We ran GFN1-xTB (tight binding) on elemental silicon (remark: without LO-TO splitting) and found that its highest-frequency Γ mode without LO–TO splitting is 440 cm⁻¹. Measurements on it find a highest zone-centre phonon of 523 cm⁻¹ (298 K, Raman scattering).
We ran AM05 on KLaZr2O6 in Fm-3m, #225 and found that its electron band mass is 2.43 m_0.
When ordered In0.5Ga0.5P0.5As0.5 in R3m, #160 is calculated with r2SCAN+D3(BJ), the theoretical energy gap is 0.79 eV.
We ran PBE on Pt2NiGe2 in Amm2 (+0.5% uniaxial strain along [100]) and found that its DOS near EF (about ±0.2 eV) is 0.431 states/eV per atom, its elastic strain energy is 0.144 meV atom⁻¹ and its uniaxial stress (+ tensile, − compressive) is 0.514 GPa.
We ran r²SCAN on ZrCl3 in P63/mcm (+1.6% biaxial strain in the (0001) plane) (remark: doubtful: the k-points may have missed a band edge, or a crossing of bands) and found that its DOS near EF (about ±0.2 eV) is 0.059 states/eV per atom.
We ran PBE+D3(BJ) on Mo3ReS8 in Pmm2, #25 (uniaxial [010] strain of +1.5%) and found that its cell volume per atom is 17.4 Å³ per atom.
When a free-standing 2D crystal of titanium(IV) selenide (+0.5% in-plane biaxial strain) is calculated with GFN1-xTB (tight binding), the elastic strain energy is 0.166 meV atom⁻¹ and the mean in-plane stress (σxx + σyy)/2 (negative in compression) is 0.198 N/m.
We ran PET-OMat-S (machine-learned potential) on BaSb2 in P21/m (-1.5% biaxial strain in the (001) plane) and found that its elastic strain energy is 2.466 meV atom⁻¹ and its average in-plane stress (tensile positive) is -0.736 GPa.
We ran PBEsol on strontium hafnium oxide in Amm2, #38 (at 10 gigapascals) and found that its enthalpy relative to the R3m phase is 0.010 meV atom⁻¹.
We ran PBEsol on InGa2Al3N6 in P3m1, #156 and found that its cell volume per atom is 11.6 Å³ per atom.
When indium gallium zinc oxide in R3m, #160 (+0.75% (0001) biaxial strain) is calculated with PBE, the electron band mass is 0.18 m_0. Experiment gives unstrained InGaZnO4 (amorphous) an electron mass of 0.34 m_e.
When GeHfCSn in P3m1, #156 is calculated with PET-OMat-S (machine-learned potential), the enthalpy of formation is 0.16 eV atom⁻¹.